DFT (PBEsol) predicts that AuCu3-type lanthanum tristannide (uniaxially strained by +0.75% along [001]) has an average Fermi velocity of 6.159 10⁵ m/s, an E(ε) − E(0) of 0.297 meV atom⁻¹ and a uniaxial stress (tension positive) of 0.440 GPa.